[DFT (PBEsol)] TiNi2Pd [#123]: elastic constant C13 = 165.0 GPa, elastic constant C33 = 303.3 GPa, elastic constant C44 = 136.3 GPa, ν_H = 0.288, polycrystalline P-wave velocity = 6.190 km s⁻¹, transverse sound velocity v_t of the polycrystalline aggregate = 3.375 km s⁻¹
[DFT (PBEsol)] Ca3Ga [#123]: elastic constant C13 = 19.62 GPa, elastic constant C33 = 33.15 GPa, elastic constant C44 = 20.65 GPa, ν_H = 0.232, polycrystalline P-wave velocity = 4.384 km s⁻¹, transverse sound velocity v_t of the polycrystalline aggregate = 2.590 km s⁻¹
[r2SCAN meta-GGA] Sc2Sb4O8BrCl [#139]: elastic constant C13 = 37.53 GPa, elastic constant C33 = 95.97 GPa, elastic constant C44 = 32.25 GPa, ν_H = 0.260, polycrystalline P-wave velocity = 5.254 km s⁻¹, transverse sound velocity v_t of the polycrystalline aggregate = 2.990 km s⁻¹
[DFT (PBEsol)] InSiO3 [#162], at the lattice parameters of InGeO3: elastic constant C13 = 37.70 GPa, elastic constant C33 = 124.5 GPa, elastic constant C44 = 41.17 GPa, ν_H = 0.246, polycrystalline P-wave velocity = 5.954 km s⁻¹, transverse sound velocity v_t of the polycrystalline aggregate = 3.455 km s⁻¹
[r2SCAN meta-GGA] Hf2MoPb [#123]: elastic constant C13 = 107.1 GPa, elastic constant C33 = 150.8 GPa, elastic constant C44 = 66.27 GPa, ν_H = 0.335, polycrystalline P-wave velocity = 3.852 km s⁻¹, transverse sound velocity v_t of the polycrystalline aggregate = 1.918 km s⁻¹
[HSE06 hybrid DFT] NaLiV2S4 [#164]: elastic constant C13 = 34.98 GPa, elastic constant C33 = 160.4 GPa, elastic constant C44 = 50.33 GPa, ν_H = 0.215, polycrystalline P-wave velocity = 6.838 km s⁻¹, transverse sound velocity v_t of the polycrystalline aggregate = 4.119 km s⁻¹
[DFT (PBEsol)] SrPbIn2Al2Te8 [#89]: elastic constant C13 = 14.91 GPa, elastic constant C33 = 65.15 GPa, elastic constant C44 = 14.96 GPa, ν_H = 0.261, polycrystalline P-wave velocity = 2.900 km s⁻¹, transverse sound velocity v_t of the polycrystalline aggregate = 1.649 km s⁻¹
[DFT (PBEsol)] Zn2CdHgSe4 [#121]: elastic constant C13 = 50.59 GPa, elastic constant C33 = 77.02 GPa, elastic constant C44 = 28.86 GPa, ν_H = 0.343, polycrystalline P-wave velocity = 3.704 km s⁻¹, transverse sound velocity v_t of the polycrystalline aggregate = 1.811 km s⁻¹
[DFT (PBEsol)] Mg2HgZnS4 [#160]: elastic constant C13 = 44.06 GPa, elastic constant C33 = 107.5 GPa, elastic constant C44 = 16.36 GPa, ν_H = 0.359, polycrystalline P-wave velocity = 4.637 km s⁻¹, transverse sound velocity v_t of the polycrystalline aggregate = 2.175 km s⁻¹
[rVV10] Ru2CoPt4Cu [P4/mmm]: elastic constant C13 = 167.8 GPa, elastic constant C33 = 313.5 GPa, elastic constant C44 = 110.5 GPa, highest spin moment of any atom = 1.959 μB, magnetocrystalline anisotropy energy (positive for an easy axis) = -0.267 meV/atom, magneto-crystalline anisotropy energy (MAE) per volume (positive values favour an easy axis) = -2.907 MJ/m³
[HSE06 hybrid DFT] Au3Cu [I4/mmm]: elastic constant C13 = 126.3 GPa, elastic constant C33 = 170.2 GPa, elastic constant C44 = 39.46 GPa, ν_H = 0.418
[HSE06 hybrid DFT] LiCd2AlSe4 [I-4]: elastic constant C13 = 36.14 GPa, elastic constant C33 = 59.24 GPa, elastic constant C44 = 24.16 GPa, ν_H = 0.318, polycrystalline P-wave velocity = 3.869 km s⁻¹, transverse sound velocity v_t of the polycrystalline aggregate = 1.998 km s⁻¹
[DFT (PBEsol)] Hf6VCrMn8 [#139], at the lattice parameters of Ti6VCrMn8: elastic constant C13 = 229.5 GPa, elastic constant C33 = 532.2 GPa, elastic constant C44 = 79.78 GPa, highest spin moment of any atom = 0.094 μB, ν_H = 0.352, polycrystalline P-wave velocity = 5.881 km s⁻¹
[HISS] TaPd [#129]: elastic constant C13 = 182.2 GPa, elastic constant C33 = 304.3 GPa, elastic constant C44 = 134.7 GPa, ν_H = 0.316
[DFT (PBEsol)] Mn2Ga2Si [#164]: elastic constant C13 = 49.37 GPa, elastic constant C33 = 295.2 GPa, elastic constant C44 = 66.64 GPa, highest spin moment of any atom = 1.794 μB, magnetocrystalline anisotropy energy (positive for an easy axis) = 0.139 meV/atom, magneto-crystalline anisotropy energy (MAE) per volume (positive values favour an easy axis) = 1.616 MJ/m³
[r2SCAN meta-GGA] Cd2InSbO6 [R3]: elastic constant C13 = 110.1 GPa, elastic constant C33 = 194.6 GPa, elastic constant C44 = 68.42 GPa, ν_H = 0.315, polycrystalline P-wave velocity = 5.916 km s⁻¹, transverse sound velocity v_t of the polycrystalline aggregate = 3.076 km s⁻¹
[vdW-DF2] 1T-PdSe2 [P-3m1]: elastic constant C13 = 31.74 GPa, elastic constant C33 = 48.30 GPa, elastic constant C44 = 9.92 GPa, ν_H = 0.341, polycrystalline P-wave velocity = 3.330 km s⁻¹, transverse sound velocity v_t of the polycrystalline aggregate = 1.637 km s⁻¹
[rVV10] VHf2Se6 [P-31m]: elastic constant C13 = 17.86 GPa, elastic constant C33 = 45.12 GPa, elastic constant C44 = 11.49 GPa, highest spin moment of any atom = 1.352 μB, ν_H = 0.264
[BEEF-vdW] RbRhS2 [#160]: elastic constant C13 = 31.80 GPa, elastic constant C33 = 93.99 GPa, elastic constant C44 = 26.83 GPa, ν_H = 0.269, polycrystalline P-wave velocity = 4.650 km s⁻¹, transverse sound velocity v_t of the polycrystalline aggregate = 2.613 km s⁻¹
[DFT (PBEsol)] dititanium carbide [#164]: elastic constant C13 = 48.79 GPa, elastic constant C33 = 261.5 GPa, elastic constant C44 = 25.88 GPa, ν_H = 0.300
[DFT (PBEsol)] HfCo4Ge3 [#139]: elastic constant C13 = 160.5 GPa, elastic constant C33 = 247.3 GPa, elastic constant C44 = 47.68 GPa, highest spin moment of any atom = 0.464 μB, ν_H = 0.365, polycrystalline P-wave velocity = 5.065 km s⁻¹
[HSE06 hybrid DFT] Sr2PdAl [#160]: elastic constant C13 = 12.74 GPa, elastic constant C33 = 27.59 GPa, elastic constant C44 = 4.59 GPa, ν_H = 0.392, polycrystalline P-wave velocity = 2.834 km s⁻¹, transverse sound velocity v_t of the polycrystalline aggregate = 1.195 km s⁻¹
[r2SCAN meta-GGA] Ba6NiMn [#163] (remark: not the ground state): elastic constant C13 = 5.92 GPa, elastic constant C33 = 19.60 GPa, elastic constant C44 = 5.78 GPa, highest spin moment of any atom = 4.380 μB, ν_H = 0.261, polycrystalline P-wave velocity = 2.223 km s⁻¹
[BEEF-vdW] OsIn3 [P42/mnm]: elastic constant C13 = 61.80 GPa, elastic constant C33 = 115.7 GPa, elastic constant C44 = 62.13 GPa, ν_H = 0.254, polycrystalline P-wave velocity = 4.063 km s⁻¹, transverse sound velocity v_t of the polycrystalline aggregate = 2.335 km s⁻¹